First-principles data

## HfPt3Zr4N2 (Fmmm)
LDA results
remark: doubtful: it includes the strain energy of another functional's geometry
formation energy per atom: -0.72 eV/atom